[HSE06] tetragonal SrCaW2O8 (strontium calcium tungsten oxide) in I-4, tetragonal: calculated band gap E_g = 5.87 eV